| Crystal | System | Functional | Remark | Result |
|---|---|---|---|---|
| tetragonal (P42/nmc) HfO2 with Co on 9.38% of the cation sites and compensating vacancies on 4.69% of the O sites | stress-free, one quasi-random Hf29Co3O61 cell | hybrid DFT (HSE06) | the same calculation in r2SCAN+rVV10 missed its lab check; the tetragonal cell is distorted, and is tetragonal only on average | mean static permittivity (at fixed strain) 23.5; lowest principal static permittivity (at fixed strain) 20.6; middle principal static permittivity (at fixed strain) 23.5; highest principal static permittivity (at fixed strain) 26.4 |
| Ti/1H-MoS2 monolayer with one upper-face S monovacancy (one Ti atom, no substrate) | - | r2SCAN+rVV10 | this method missed its lab check | binding energy (at its deepest site, against the free atom, positive if bound) 5.18 eV; energy relative to bulk Ti (at its deepest site) -0.31 eV; energy relative to an adatom on the pristine sheet (at its deepest site) -2.74 eV |